DFT results

Formula  Case  Functional  Thermochemical threshold at 0 K [eV]
reaction CF3COF(g) + e⁻ → CF3(g) + FCO⁺(g) + 2e⁻  parent molecule: trifluoroacetyl fluoride  CCSD(T)//ωB97X-D3(BJ)  13.17